{"compound": "(110) surface of MgF2", "system": "reaction Mg(CH3CN)* + 2 F* → Mg vacancy + MgF2(CH3CN)(g) at a top Mg atom (originally bonded to 5 F), surface unit cell of 1.58 nm²", "method": "RPBE//r²SCAN+rVV10", "remark": "not checked against measurements", "desorption energy (E_des) of the etch product [eV]": 4.10}
{"compound": "(001) surface of SnF4", "system": "reaction Sn(C2H5)2* + 2 F* → Sn vacancy + SnF2(C2H5)2(g) at a top Sn atom (originally bonded to 6 F), surface unit cell of 1.65 nm²", "method": "rev-vdW-DF2//r²SCAN+rVV10", "remark": "not checked against measurements; a state may be metastable", "desorption energy (E_des) of the etch product [eV]": 2.55}
{"compound": "α-AlF3, (11-20) surface", "system": "reaction Al(HCOO)2* + F* → Al vacancy + AlF(HCOO)2(g) at a top Al atom (originally bonded to 5 F), surface unit cell of 1.39 nm²", "method": "r²SCAN+rVV10", "remark": "not checked against measurements", "desorption energy (E_des) of the etch product [eV]": 6.05}
{"compound": "amorphous ZrF4", "system": "reaction Zr(acac)3* + F* → Zr vacancy + ZrF(acac)3(g) at a top Zr atom (originally bonded to 6 F), surface unit cell of 1.39 nm²", "method": "HSE06-D3(BJ)//r²SCAN+rVV10", "remark": "not checked against measurements; a state may be metastable; crowded by its periodic images; one site of one small amorphous model", "desorption energy (E_des) of the etch product [eV]": 3.05}
{"compound": "fluorinated rutile SnO2(110) surface with F coverage of 9.3 nm⁻²", "system": "reaction Sn(CF3COO)* + 3 F* → Sn vacancy + SnF3(CF3COO)(g) at a top Sn atom (originally bonded to 5 O and 1 F), surface unit cell of 1.29 nm²", "method": "rev-vdW-DF2//r²SCAN+rVV10", "remark": "not checked against measurements; sensitive to the slab's thickness", "desorption energy (E_des) of the etch product [eV]": 4.55}
{"compound": "5-fold site on the GaF3(01-12) surface", "system": "reaction Ga(py)* + 3 F* → Ga vacancy + GaF3(py)(g) (py = pyridine) at a top Ga atom (originally bonded to 5 F), surface unit cell of 2.01 nm²", "method": "ωB97M-V//r²SCAN+rVV10", "remark": "not checked against measurements", "desorption energy (E_des) of the etch product [eV]": 5.00}
{"compound": "(10-14) surface of MnCl2", "system": "reaction MnH2* → Mn vacancy + MnH2(g) at a top Mn atom (originally bonded to 5 Cl), surface unit cell of 1.58 nm²", "method": "RPBE//r²SCAN+rVV10", "remark": "not checked against measurements; a state may be metastable", "desorption energy (E_des) of the etch product [eV]": 1.54}
{"compound": "fluorinated (-111) facet of m-ZrO2 carrying 18.0 F per square nanometre", "system": "reaction ZrH3* + F* → Zr vacancy + ZrH3F(g) at a top Zr atom (originally bonded to 6 F; already out on the surface, 6.4 Å from its lattice site), surface: rebuilt, cell area: 1.33 nm²", "method": "rev-vdW-DF2//r²SCAN+rVV10", "remark": "not checked against measurements; includes a rearrangement of the surface; the surface has many rebuilt forms, and lower ones may exist; the surface is metastable, as it has a lower form", "desorption energy (E_des) of the etch product [eV]": 3.36}